Computed values

Task: estimate the the Bethe-Salpeter equation for an X-ray absorption spectrum (on r²SCAN's bands) result for GaSO3Cl2F (Cm, #8).
Answer: cross-section at the first peak of the F K edge by the Bethe-Salpeter equation 3.08 Mb

Task: estimate the DD-r²SCANH with spin-orbit coupling result for Rb2SnBr2F2 (Pnma, #62).
Answer: computed band gap 6.0 eV

Task: estimate the r²SCAN+rVV10 result for La2CuSbSe5 (Pnma).
Answer: volume 25 Å³/atom

Q: What does r²SCAN+rVV10 give for Cs4Zn2SnGeTe8 (Cc)?
A: The shear modulus is 7 GPa and the Young's modulus is 19 GPa.

Task: estimate the DFT-r2SCAN result for a (0001)-oriented surface of Sr3Al2O6 (tristrontium aluminate) (R-3c, #167).
Answer: surface energy 1.2 J/m2

Q: What does DFT-r2SCAN give for LiTi6C5O2 (R-3m, #166)?
A: The volume is 10 Å³/atom.

Task: estimate the DFT-r2SCAN result for Ti2MnFe (Fm-3m, #225).
Answer: density 6.09 g/cm³, cohesive energy 4.47 eV/atom and states at Fermi level 1.009 per eV per atom

Q: What does r²SCAN+rVV10 give for Ca4SbBr5 (P2/m, #10)?
A: The density is 3.54 g/cm³, the energy above competing phases is 31 meV/atom and the cohesive energy is 3.92 eV/atom.

Task: estimate the r²SCAN+U result for MgFeV2O7 (Cc, #9).
Answer: energy of formation -2.4 eV/atom

Q: What does r²SCAN+rVV10 give for HgPtTe2Cl2 (P-3m1)?
A: The net moment is 0.0 μB/atom.

Task: estimate the DFT-r2SCAN result for the (110) surface of MgGeP2 (I-42d).
Answer: ionization energy 5.7 eV

Q: What does DFT-r2SCAN give for K2SrHgSbAs (Pmc21, #26)?
A: The energy of formation is -0.7 eV/atom.